Calculated properties

transition-state theory on rev-vdW-DF2//r2SCAN+rVV10 gives the reaction C6H6N* + H2O → aniline + OH* at a full inhibitor layer of aniline (bound by aniline + OH* → C6H6N* + H2O; 2.7 per nm²) on non-crystalline TiO2 with 4.1 surface OH groups per square nanometer (1.46 nm² surface unit cell, gas-phase pressure of 10 Pa) (remark: r2SCAN+rVV10 missed its lab check on layers' densities and losses; one patch of a glass that a learned potential made) an Arrhenius activation energy for desorption of the gaseous product at 250 °C of 0.63 eV and a lg(k_des/s⁻¹) for gaseous product desorption, T = 250 °C of 12.1.
transition-state theory on optB88-vdW//r2SCAN+rVV10 gives the reaction O-H* + Mo(NMe2)4 → O-Mo(NMe2)3* + HNMe2 (Mo(NMe2)4 = tetrakis(dimethylamido)molybdenum) at a full inhibitor layer of bis(dimethylamino)dimethylsilane (bound by SiMe2(NMe2)2 + H* → SiC4H12N* + C2H7N; 1.8 per nm²), less one molecule per cell, on non-crystalline Al2O3 with 7.2 surface OH groups per square nanometer (1.11 nm² surface unit cell, gas-phase pressure of 10 Pa) (remark: not checked against measurements; its electronic state is in doubt; one patch of a glass that a learned potential made; the slab has a lower form; with estimated vibrations) an Arrhenius activation energy for desorption of the gaseous product at 250 °C of 0.93 eV and a lg(k_des/s⁻¹) for gaseous product desorption, T = 250 °C of 9.8.
transition-state theory on ωB97M-V//r2SCAN+rVV10 predicts that the reaction O-H* + MoO2Cl2 → O-MoO2Cl* + HCl at a full inhibitor layer of acetic acid (bound by AcOH + OH* → C2H3O2* + H2O; 3.4 per nm²), less one molecule per cell, on non-crystalline SiO2 with 4.1 surface OH groups per square nanometer (1.45 nm² surface unit cell, gas-phase pressure of 10 Pa) (remark: not checked against measurements; one patch of a glass that a learned potential made; the separated products may be too high; the slab has a lower form; with estimated vibrations) has an Arrhenius activation energy for desorption of the gaseous product at 400 °C of 0.34 eV and a lg(k_des/s⁻¹) for gaseous product desorption, T = 400 °C of 12.9.
transition-state theory on optB88-vdW//r2SCAN+rVV10 predicts that the reaction OH* + BuSH → SBu* + H2O (BuSH = butanethiol) on disordered RuO2 layer on Ru(0001), with 3.8 OH per nm² (a model of ruthenium's native oxide) (1.57 nm² cell, gas at 10 Pa) (remark: not checked against measurements; its electronic state is in doubt; one patch of a glass that a learned potential made; other bonds change too) has an Arrhenius activation energy for desorption of the gaseous product at 250 °C of 0.95 eV and a lg(k_des/s⁻¹) for gaseous product desorption, T = 250 °C of 7.6.
transition-state theory on optB88-vdW//r2SCAN+rVV10 gives the reaction N-H* + Ru(EtCp)2 → N-Ru(EtCp)* + EtCpH (Ru(EtCp)2 = bis(ethylcyclopentadienyl)ruthenium) at a full inhibitor layer of butylamine (bound by BuNH2 → C4H11N*; 1.7 per nm²) on a-Si3N4 with 4.3 NH2/nm² and 4.3 NH/nm² (1.16 nm² surface unit cell, gas-phase pressure of 10 Pa) (remark: not checked against measurements; its edge-sharing tetrahedra may be unusually reactive; one patch of a glass that a learned potential made; the slab has a lower form; with estimated vibrations) an Arrhenius activation energy for desorption of the gaseous product at 250 °C of 0.99 eV and a lg(k_des/s⁻¹) for gaseous product desorption, T = 250 °C of 8.9.
transition-state theory on ωB97M-V//r2SCAN+rVV10 gives the reaction Ru(chd)(CO)3 → Ru(chd)(CO)2* + CO (Ru(chd)(CO)3 = tricarbonyl(1,3-cyclohexadiene)ruthenium) on AlN(0001) with every outermost Al atom capped, 75% by NH2 and 25% by NH3 (1.00 nm² surface unit cell, gas-phase pressure of 10 Pa) (remark: not checked against measurements; the polar slab has an unscreened field) an Arrhenius activation energy for desorption of the gaseous product at 250 °C of 0.12 eV and a lg(k_des/s⁻¹) for gaseous product desorption, T = 250 °C of 13.0.
transition-state theory on optB88-vdW//r2SCAN+rVV10 predicts that the reaction Ru(cymene)(chd) → Ru(cymene)* + chd (with one of the surface's OH pulled off it and onto the Ru in the product's settled form; Ru(cymene)(chd) = (1,3-cyclohexadiene)(p-cymene)ruthenium) on Cu2O(100) with 5.6 bridging OH per nm² (a model of copper's native oxide) (1.43 nm² cell, gas at 10 Pa) (remark: not checked against measurements; with estimated vibrations) has an Arrhenius activation energy for desorption of the gaseous product at 250 °C of 0.82 eV and a lg(k_des/s⁻¹) for gaseous product desorption, T = 250 °C of 8.1.
transition-state theory on ωB97M-V//r2SCAN+rVV10 gives the reaction C4H4N* + H2O → pyrrole + OH* at a full inhibitor layer of pyrrole (bound by pyrrole + OH* → C4H4N* + H2O; 3.3 per nm²) on amorphous HfO2 with 6.7 OH per nm² (1.19 nm² cell, gas at 10 Pa) (remark: r2SCAN+rVV10 missed its lab check on layers' densities and losses; one patch of a glass that a learned potential made) an Arrhenius activation energy for desorption of the gaseous product at 250 °C of 0.88 eV and a lg(k_des/s⁻¹) for gaseous product desorption, T = 250 °C of 8.2.
transition-state theory on HSE06-D3(BJ)//r2SCAN+rVV10 gives the reaction O-H* + Hf(OiPr)4 → O-Hf(OiPr)3* + iPrOH (Hf(OiPr)4 = tetraisopropoxohafnium) on OH-terminated a-WO3 (4.1 OH/nm²) as a model for tungsten native oxide (1.46 nm² surface unit cell, gas-phase pressure of 10 Pa) (remark: not checked against measurements; an upper limit; one patch of a glass that a learned potential made; other bonds change too) an Arrhenius activation energy for desorption of the gaseous product at 250 °C of 1.13 eV and a lg(k_des/s⁻¹) for gaseous product desorption, T = 250 °C of 7.6.
transition-state theory on r2SCAN+rVV10 predicts that the reaction O-H* + Ru(EtCp)2 → O-Ru(EtCp)* + EtCpH (Ru(EtCp)2 = bis(ethylcyclopentadienyl)ruthenium) at a full inhibitor layer of trimethoxy(propyl)silane (bound by Si(nPr)(OMe)3 + H* → SiC5H13O2* + CH4O; 1.6 per nm²) on non-crystalline Ta2O5 with 4.7 surface OH groups per square nanometer (1.27 nm² surface unit cell, gas-phase pressure of 10 Pa) (remark: not checked against measurements; one patch of a glass that a learned potential made; the separated products may be too high; the slab has a lower form; with estimated vibrations) has an Arrhenius activation energy for desorption of the gaseous product at 250 °C of 0.77 eV, a log10 A (s⁻¹) for desorption of the gaseous product at 250 °C of 19.6 and a lg(k_des/s⁻¹) for gaseous product desorption, T = 250 °C of 12.2.
transition-state theory on ωB97M-V//r2SCAN+rVV10 gives the reaction [C4H10O3P]H* + Ru(EtCp)2 → [C4H10O3P]Ru(EtCp)* + EtCpH (Ru(EtCp)2 = bis(ethylcyclopentadienyl)ruthenium) at a full inhibitor layer of butylphosphonic acid (bound by BuPO3H2 + OH* → PC4H10O3* + H2O; 4.5 per nm²), less one molecule per cell, on hydroxylated m-ZrO2(-111) slab carrying 4.5 bridging OH per nm² (1.33 nm² surface unit cell, gas-phase pressure of 10 Pa) (remark: not checked against measurements; the reference layer relaxed to a lower form; with estimated vibrations) an Arrhenius activation energy for desorption of the gaseous product at 250 °C of 0.96 eV and a lg(k_des/s⁻¹) for gaseous product desorption, T = 250 °C of 7.1.
transition-state theory on r2SCAN+rVV10 gives the reaction [C2H5O]* + Hf(MeCp)2Me(OMe) → Me* + [C2H5O]Hf(MeCp)2(OMe) (Hf(MeCp)2Me(OMe) = methoxo(methyl)bis(methylcyclopentadienyl)hafnium) at a full inhibitor layer of ethanol (bound by EtOH → C2H5O* + ½ H2; 4.7 per nm²) on bare Cu(111) (1.48 nm² cell, gas at 10 Pa) (remark: not checked against measurements; the separated products may be too high; with estimated vibrations) an Arrhenius activation energy for desorption of the gaseous product at 250 °C of 0.89 eV, a log10 A (s⁻¹) for desorption of the gaseous product at 250 °C of 18.9 and a lg(k_des/s⁻¹) for gaseous product desorption, T = 250 °C of 10.3.